DFT results

| Formula | Case | Functional | Remark | Result |
|---|---|---|---|---|
| cyclo[C(C)CCHCHCHCH](ads) on Ru(10-15) | - | rev-vdW-DF2 | - | smallest bond length between C of the adsorbate and Ru of the surface 1.98 angstrom; largest C-C bond length inside the adsorbate 1.48 angstrom |
| NiCp2 adsorbed on bare RuAl(110) | coverage 1.00 per nm², intact | r2SCAN+rVV10 | partly dissociated, with a bond stretched by over 18% | shortest C_ads–Ru_surf bond distance 2.26 angstrom; shortest Ni_ads–Ru_surf bond distance 2.48 angstrom; shortest Ni_ads–Al_surf bond distance 2.38 angstrom; shortest C_ads–Al_surf bond distance 2.08 angstrom; shortest H_ads–Ru_surf bond distance 1.85 angstrom; largest Ni-C bond length change upon adsorption 1.481 angstrom |